Crystal, Symmetry, Case, Method, Remark, Result
dimolybdenum carbide, P-31m, "Mo-site Au, 1/18 substitution", r²SCAN+D3(BJ)-ATM, doubtful, substitution energy E_sub 2.57 eV
Au6 Sc1 Zr2, C2/m, "(100) slab, film 6.5 angstroms in thickness", r²SCAN+SOC, -, electronic DOS in a window of about ±0.2 eV centered on the Fermi energy 0.637 states/eV per atom
Ir3 Mg2 Zn6, -, "(100) thin film, thickness ≈ 9 Å, indices referred to the ordered cell, Ca substituted for the outermost Mg", HSE06, -, electronic DOS in a window of about ±0.2 eV centered on the Fermi energy 0.409 states/eV per atom
Pt2 Se7 Te1 Ti2, Pm, -, PBEsol, -, electronic DOS in a window of about ±0.4 eV centered on the Fermi energy 0.391 states/eV per atom